## Rb₂CuTaSe₄ (Fddd), (010) surface, 17.3 Å thin film
optB88-vdW results
ionization potential: 4.46 eV

## LaTl₅S₄ (C2/m), (110) surface, 8.1 Å thin film
HISS results
remark: doubtful: it includes the strain energy of another functional's geometry
surface energy: 0.36 J/m2

## Ti₂TaNi₂Al₅ (P4/mbm)
DFT-PBEsol results
formation energy: -0.42 eV/atom

## Ba4SnS5 (I4/m)
DFT (LDA) results
hole mass (harmonic mean over directions): 0.495 m_e
median energy of the optical transitions: 4.219 eV

## InNiSb (F4̄3m), neutral Sb-on-Ni antisite, vs. pure elements, 24 atoms/cell
DFT-r2SCAN results
remark: doubtful
formation energy: 3.36 eV

## SnSi₃C (Imm2), (010) surface, 5.6 Å thin film
DFT-r2SCAN results
calculated band gap: 0.00 eV

## RbLaSiC₄N₈ (I4̄), neutral N-site vacancy (3-fold site), vs. pure elements, 30 atoms/cell
DFT-r2SCAN results
formation energy: 3.18 eV

## SrCa₃Pt₈ (Cm), Ba-on-Ca substitution (next to 1 Ca, 12 Pt and 3 Sr), substitution level 1/9
DFT-PBEsol results
density of states within about 0.4 eV of the Fermi level: 0.556 states/eV per atom

## Sr₂CaInN (P4/mmm)
DFT-r2SCAN results
lattice constant a: 5.334 Å
lattice constant c: 4.867 Å

## orthorhombic zinc silicon nitride, Bi-on-Zn substitution, substitution level 1/8
DFT-HSE06 results
lattice constant a: 5.285 Å
lattice constant b: 6.389 Å
lattice constant c: 5.097 Å
mean distance from the doped site to its 4 nearest neighbours: 2.394 Å
change in volume per atom: 4.466 %

## magnesium hafnate (R3̄), (101̄1) surface, 4.4 Å thin film
WC results
ionization potential: 5.35 eV

## Mg₂WPd₉ (P4/mmm), Sn-on-Mg substitution, substitution level 1/8
DFT-r2SCAN results
substitution energy: -0.19 eV

## Ga4NP2As (Cm)
DFT-r2SCAN results
volume: 18.3 Å³/atom

## RuCrO₄ (Cmmm), (010) surface, 9.6 Å thin film
mBEEF results
remark: doubtful
work function: 6.28 eV

## Ti₂MoAl, thin (110)-oriented layer, ca. 14 Å thick
LDA+SOC results
density of states within about 0.2 eV of the Fermi level: 0.947 states/eV per atom

## TaMo₃Se₇Te (P3m1)
SG4 results
density of states within about 0.4 eV of the Fermi level: 0.248 states/eV per atom

## Ca₂Rh (I4/mcm), (101) surface, 11.5 Å thin film
DFT-HSE06 results
work function: 2.92 eV

## CaCuW2O8 (P-1), P substituting for O (site 4 of 4), 1 in 32
r2SCAN+D3(BJ) results
remark: doubtful: it includes the strain energy of another functional's geometry
substitution energy: 5.42 eV

## CdZn5Te6 (Cm)
DFT-r2SCAN results
volume: 29.6 Å³/atom

## Ti2Nb4Mo8AlAg (C2/m)
DFT-r2SCAN results
energy of mixing from TiNb2Mo4Al and TiNb2Mo4Ag in the R-3m structure: -4.198 meV/atom

## Na2HgSnSe4 (I-4), (100) surface, 10.1 Å film
DFT-HSE06 results
calculated smallest direct gap: 2.562 eV

## CoSn4 (P4/nbm), (100) surface, 6.2 Å film
DFT (LDA) results
work function: 4.61 eV

## Ir₂ZnGa (P4/mmm)
vdW-DF-C09 results
density of states within about 0.2 eV of the Fermi level: 0.213 states/eV per atom
mean Fermi velocity: 10.08 10⁵ m/s

## MnCoTe₂ (P4̄m2)
rVV10+SOC results
remark: doubtful
calculated band gap: 0.00 eV

## In2AlN2As (Imm2), (100) surface, 9.2 Å film
DFT-r2SCAN results
ionization potential: 5.31 eV

## CsO₃Cl (R3m), (112̄0) surface, 6.3 Å thin film
DFT-r2SCAN results
surface energy: 0.18 J/m2

## PdTeI2 (P21/m), sheet, 1 layer
r2SCAN+D3(BJ) results
ionization potential: 5.92 eV

## TiNb₂Ru₆Al₃ (Immm), (001) surface, 19.4 Å thin film
MACE-MPA-0 (machine-learned potential) results
surface energy: 2.35 J/m2

## MgNi₂H₃ (Cmce), (110) surface, 6.0 Å thin film
EV93 results
density of states within about 0.2 eV of the Fermi level: 0.302 states/eV per atom

## SrCaHgP2 (Cmc21), neutral Ca-on-Sr antisite, 30-atom cell, from the pure elements
MACE-MPA-0 (machine-learned potential) results
formation energy: 0.20 eV

## MgHgSeTe (Pmm2), neutral Mg-site vacancy, 32-atom supercell
DFT-HSE06 results
calculated widest gap near the Fermi level: 1.157 eV
calculated gap between filled and empty levels: 0.000 eV

## Co₂Ni (I4/mmm)
DFT-PBEsol results
lowest optical phonon at the zone centre (negative if imaginary): 186.8 cm⁻¹